DFT results

## tetragonal (P42/nmc) ZrO2 with Gd on 12.5% of the cation sites and compensating vacancies on 3.12% of the O sites, clamped to the polar phase's (111) plane at -2% biaxial strain, in its own lowest orientation, one quasi-random Zr28Gd4O62 cell
GGA-PBEsol results
remark: the same calculation in r2SCAN+rVV10 missed its lab check; the tetragonal cell is distorted, and is tetragonal only on average
mean strain-clamped static permittivity, electronic plus ionic: 39.6
out-of-plane static dielectric constant (constant strain, fourfold axis ~55° from the surface normal): 50.0
ε_min^S (static, smallest principal value): 27.7
middle eigenvalue of the static dielectric tensor at fixed strain: 36.9
largest principal static relative permittivity ε^S: 54.1

## tetragonal (P42/nmc) ZrO2 with Ge on 6.25% of the cation sites, clamped to the polar phase's (111) plane at -2% biaxial strain, in its own lowest orientation, one quasi-random Zr30Ge2O64 cell
r2SCAN+rVV10 results
remark: this method missed its lab check
mean strain-clamped static permittivity, electronic plus ionic: 45.0
out-of-plane static dielectric constant (constant strain, fourfold axis ~55° from the surface normal): 60.4
ε_min^S (static, smallest principal value): 18.7
middle eigenvalue of the static dielectric tensor at fixed strain: 36.0
largest principal static relative permittivity ε^S: 80.4

## rutile cell of 8 TiO2 formula units in which tin replaces 1 of the titanium atoms, monodomain epitaxial (001) film, misfit strain +2%, P-1 symmetry, a ≤ b in the ideal rutile setting, at 0 K and constant strain
DFT-LDA results
remark: the same calculation in r2SCAN+rVV10 missed its lab check; a very soft mode makes the permittivity uncertain normal to the film; functionals disagree on whether it's polar; undoped rutile TiO2 comes out much too soft
average static permittivity ⟨εs⟩: 486
out-of-plane static κ: 211
static κ along the a axis: 530
static permittivity in the b direction: 720
zero-frequency relative permittivity for E ∥ c: 211

## HfO2:La (6.25 cat%) in the monoclinic P21/c phase with compensating V_O on 1.56% of sites, film constrained in plane to the (001) net of the polar phase, biaxially strained by +3%, own lowest-energy orientation, alloy modeled by one Hf30La2O63 SQS
GGA-PBEsol results
remark: not checked against measurements
mean strain-clamped static permittivity, electronic plus ionic: 19.6
εzz(0) at fixed strain, z along the film normal, long and twofold axes perpendicular to z: 21.7
mean electronic dielectric constant: 4.91
ε_min^S (static, smallest principal value): 16.9
middle eigenvalue of the static dielectric tensor at fixed strain: 20.3
largest principal static relative permittivity ε^S: 21.8

## polar o-Hf0.75Zr0.25O2 with 6.25% of the cations replaced by Sr and 3.12% of the O sites left vacant as compensation, zero stress, one Hf23Zr7Sr2O62 special quasirandom structure (SQS)
GGA-PBEsol results
mean strain-clamped static permittivity, electronic plus ionic: 23.3
clamped static relative permittivity along a (long axis): 21.3
static dielectric constant along b at fixed strain: 24.1
static k value along the polar c axis at fixed strain: 24.6

## Hf0.5Zr0.5O2:Gd (6.25 cat%) in the monoclinic P21/c phase with compensating V_O on 1.56% of sites, film constrained in plane to the (111) net of the polar phase, biaxially strained by +3%, own lowest-energy orientation, alloy modeled by one Hf15Zr15Gd2O63 SQS
r2SCAN meta-GGA results
remark: not checked against measurements
mean strain-clamped static permittivity, electronic plus ionic: 20.0
static relative permittivity perpendicular to the film plane, strain held fixed, long axis inclined about 55° and twofold axis about 55° to the normal, the normal within the obtuse monoclinic angle: 19.9
mean electronic dielectric constant: 4.74
ε_min^S (static, smallest principal value): 16.6
middle eigenvalue of the static dielectric tensor at fixed strain: 20.8
largest principal static relative permittivity ε^S: 22.6

## tetragonal (P42/nmc) Hf0.5Zr0.5O2 with Sc on 6.25% of the cation sites and compensating vacancies on 1.56% of the O sites, clamped to the polar phase's (111) plane at -1% biaxial strain, in its own lowest orientation, one quasi-random Hf15Zr15Sc2O63 cell
GGA-PBEsol results
remark: the same calculation in r2SCAN+rVV10 missed its lab check
mean strain-clamped static permittivity, electronic plus ionic: 45.8
out-of-plane static dielectric constant (constant strain, fourfold axis ~55° from the surface normal): 54.7
ε_min^S (static, smallest principal value): 21.1
middle eigenvalue of the static dielectric tensor at fixed strain: 48.5
largest principal static relative permittivity ε^S: 67.8

## Mg-doped tetragonal (P42/nmc) ZrO2 with Mg on 6.25% of cation sites and compensating vacancies on 3.12% of O sites, zero stress, one Zr30Mg2O62 special quasirandom structure (SQS)
GGA-PBEsol results
remark: the same calculation in r2SCAN+rVV10 missed its lab check
mean strain-clamped static permittivity, electronic plus ionic: 43.9
ε_min^S (static, smallest principal value): 22.3
middle eigenvalue of the static dielectric tensor at fixed strain: 52.2
largest principal static relative permittivity ε^S: 57.3

## SrHfO3 (perovskite, 8 f.u. cell, 4 Ba in place of Sr), one quasi-random cell, stress-free, space group Pmm2, pseudocubic axes a ≤ b ≤ c, single domain at 0 K and fixed strain
DFT-LDA results
remark: the same calculation in r2SCAN+rVV10 missed its lab check; a very soft mode makes the permittivity uncertain along one axis
average static permittivity ⟨εs⟩: 38.5
static κ along the a axis: 43.9
static permittivity in the b direction: 37.9
zero-frequency relative permittivity for E ∥ c: 33.9

## perovskite-phase CaTiO3 with Al occupying 1 of the Ti sites and F occupying 1 of the O sites in 8 formula units, lowest-energy config. found, stress = 0, SG P1, pseudocubic a ≤ b ≤ c, single domain, 0 K, const. strain
GGA-PBEsol results
remark: the same calculation in r2SCAN+rVV10 missed its lab check; the cell is polar, so this may be a frozen ferroelectric's response; r2SCAN+rVV10 overestimates undoped CaTiO3's permittivity
average static permittivity ⟨εs⟩: 156
static κ along the a axis: 120
static permittivity in the b direction: 162
zero-frequency relative permittivity for E ∥ c: 184

## silicon-doped monoclinic ZrO2, S.G. P21/c, 3.12% cation-site doping, 1.56% of O sites vacant and uncompensated, zero stress, one Zr31SiO63 special quasirandom structure (SQS)
HSE06 hybrid DFT results
remark: not checked against measurements
mean strain-clamped static permittivity, electronic plus ionic: 18.7
mean electronic dielectric constant: 4.61
ε_min^S (static, smallest principal value): 15.9
middle eigenvalue of the static dielectric tensor at fixed strain: 19.1
largest principal static relative permittivity ε^S: 21.2

## m-HfO2 (space group P21/c) with uncompensated oxygen vacancies at 3.12% of oxygen sites, in-plane lattice fixed to that of the (001)-oriented polar phase under 0% biaxial strain, own lowest-energy orientation, Hf32O62 supercell
r2SCAN+rVV10 results
remark: not checked against measurements
mean strain-clamped static permittivity, electronic plus ionic: 17.6
out-of-plane static dielectric constant (constant strain, long axis parallel to the film normal, twofold axis perpendicular to it): 14.7
mean electronic dielectric constant: 5.04
ε_min^S (static, smallest principal value): 14.4
middle eigenvalue of the static dielectric tensor at fixed strain: 18.9
largest principal static relative permittivity ε^S: 19.6

## rutile TiO2 with 1 In for Ti and 1 Sb for Ti in 8 formula units, lowest arrangement found, stress-free, space group Cm, the ideal rutile cell's axes a ≤ b, single domain at 0 K and fixed strain
GGA-PBEsol results
remark: the same calculation in r2SCAN+rVV10 missed its lab check; the cell is polar, so this may be a frozen ferroelectric's response; undoped rutile TiO2 comes out much too soft
average static permittivity ⟨εs⟩: 103
static κ along the a axis: 81.7
static permittivity in the b direction: 81.7
zero-frequency relative permittivity for E ∥ c: 145

## monoclinic (P21/c) Hf0.5Zr0.5O2 with Al on 6.25% and Si on 3.12% of cation sites and compensating vacancies on 1.56% of O sites, zero stress, one Zr15Hf14Al2SiO63 special quasirandom structure (SQS)
r2SCAN+rVV10 results
mean strain-clamped static permittivity, electronic plus ionic: 17.9
ε_min^S (static, smallest principal value): 15.2
middle eigenvalue of the static dielectric tensor at fixed strain: 18.2
largest principal static relative permittivity ε^S: 20.3

## tetragonal (P42/nmc) ZrO2 with Zn on 3.12% of the cation sites and Mo on 3.12% of the cation sites, stress-free, one quasi-random Zr30ZnMoO64 cell
r2SCAN+rVV10 results
remark: this method missed its lab check
mean strain-clamped static permittivity, electronic plus ionic: 44.9
ε_min^S (static, smallest principal value): 19.4
middle eigenvalue of the static dielectric tensor at fixed strain: 55.7
largest principal static relative permittivity ε^S: 59.7

## polar o-Hf0.5Zr0.5O2 with 3.12% of the cations replaced by Mg and 1.56% of the O sites left vacant as compensation, (111) film, 0% epitaxial strain, one Zr16Hf15MgO63 SQS supercell
r2SCAN meta-GGA results
remark: not checked against measurements
mean strain-clamped static permittivity, electronic plus ionic: 23.7
static dielectric constant normal to the film at fixed strain: 23.9
mean electronic dielectric constant: 4.80
clamped static relative permittivity along a (long axis): 20.3
static dielectric constant along b at fixed strain: 25.3
static k value along the polar c axis at fixed strain: 25.4

## tetragonal (P42/nmc) ZrO2 co-doped with 6.25 at.% Si and 6.25 at.% Sn (cation basis), zero stress, one Zr28Si2Sn2O64 special quasirandom structure (SQS)
DFT-LDA results
remark: the same calculation in r2SCAN+rVV10 missed its lab check; the cell is held, and may deform if free
mean strain-clamped static permittivity, electronic plus ionic: 37.5
ε_min^S (static, smallest principal value): 20.2
middle eigenvalue of the static dielectric tensor at fixed strain: 45.6
largest principal static relative permittivity ε^S: 46.6

## P21/c Hf0.5Zr0.5O2 with 6.25% of the cations replaced by Ti, film constrained in plane to the (111) net of the polar phase, biaxially strained by +3%, own lowest-energy orientation, alloy modeled by one Hf15Zr15Ti2O64 SQS
r2SCAN meta-GGA results
remark: not checked against measurements
mean strain-clamped static permittivity, electronic plus ionic: 22.0
static relative permittivity perpendicular to the film plane, strain held fixed, long axis inclined about 55° and twofold axis about 55° to the normal, the normal within the obtuse monoclinic angle: 22.2
mean electronic dielectric constant: 4.94
ε_min^S (static, smallest principal value): 17.0
middle eigenvalue of the static dielectric tensor at fixed strain: 23.1
largest principal static relative permittivity ε^S: 25.9

## BaTiO3 (perovskite, 8 f.u. cell, 2 Zr in place of Ti), one quasi-random cell, stress-free, space group Cm, pseudocubic axes a ≤ b ≤ c, single domain at 0 K and fixed strain
r2SCAN+rVV10 with PBEsol's Born charges and ε∞ results
remark: this method missed its lab check; the cell is polar, so this may be a frozen ferroelectric's response
average static permittivity ⟨εs⟩: 39.7
static κ along the a axis: 46.6
static permittivity in the b direction: 46.6
zero-frequency relative permittivity for E ∥ c: 25.9

## perovskite BaTiO3 with 4 Ca for Ba in 8 formula units, one quasi-random cell, stress-free, space group Pmm2, pseudocubic axes a ≤ b ≤ c, single domain at 0 K and fixed strain
DFT-LDA results
remark: the same calculation in r2SCAN+rVV10 missed its lab check; the perovskite cell's tilts and polarity may come from its cation order; a very soft mode makes the permittivity uncertain along one axis; the cell is polar, so this may be a frozen ferroelectric's response
average static permittivity ⟨εs⟩: 154
static κ along the a axis: 122
static permittivity in the b direction: 310
zero-frequency relative permittivity for E ∥ c: 31.0

## tetragonal (P42/nmc) HfO2 co-doped with La on 12.5% and Ce on 6.25% of the cation sites, with compensating vacancies on 3.12% of the O sites, zero stress, one Hf26La4Ce2O62 special quasirandom structure (SQS)
DFT-LDA results
remark: the same calculation in r2SCAN+rVV10 missed its lab check; the tetragonal cell is distorted, and is tetragonal only on average; the cell is held, and may deform if free
mean strain-clamped static permittivity, electronic plus ionic: 29.7
ε_min^S (static, smallest principal value): 27.2
middle eigenvalue of the static dielectric tensor at fixed strain: 29.3
largest principal static relative permittivity ε^S: 32.5

## Sc-doped tetragonal (P42/nmc) Hf0.5Zr0.5O2 with Sc on 12.5% of cation sites and compensating vacancies on 3.12% of O sites, film constrained in plane to the (111) net of the polar phase, biaxially strained by 0%, own lowest-energy orientation, alloy modeled by one Hf14Zr14Sc4O62 SQS
DFT-LDA results
remark: the same calculation in r2SCAN+rVV10 missed its lab check
mean strain-clamped static permittivity, electronic plus ionic: 39.7
out-of-plane static dielectric constant (constant strain, fourfold axis ~55° from the surface normal): 36.6
ε_min^S (static, smallest principal value): 21.5
middle eigenvalue of the static dielectric tensor at fixed strain: 43.3
largest principal static relative permittivity ε^S: 54.3

## tetragonal (P42/nmc) HfO2 with Al on 6.25% of the cation sites and compensating vacancies on 1.56% of the O sites, clamped to the polar phase's (001) plane at +2% biaxial strain, in its own lowest orientation, one quasi-random Hf30Al2O63 cell
r2SCAN+rVV10 results
remark: this method missed its lab check; the tetragonal cell is distorted, and is tetragonal only on average
mean strain-clamped static permittivity, electronic plus ionic: 30.0
out-of-plane static permittivity at fixed strain, fourfold axis in plane: 34.5
ε_min^S (static, smallest principal value): 19.5
middle eigenvalue of the static dielectric tensor at fixed strain: 34.5
largest principal static relative permittivity ε^S: 35.9

## Be-substituted rocksalt MgO (4 Be_Mg per 16-f.u. cell), one quasi-random cell, (001) film at -2% biaxial strain, space group P1, pseudocubic axes a ≤ b, single domain at 0 K and fixed strain
GGA-PBEsol results
remark: the same calculation in r2SCAN+rVV10 missed its lab check; r2SCAN+rVV10 misses the rise in permittivity seen in real (Be,Mg)O films
average static permittivity ⟨εs⟩: 10.6
out-of-plane static κ: 12.7
static κ along the a axis: 9.04
static permittivity in the b direction: 9.95
zero-frequency relative permittivity for E ∥ c: 12.7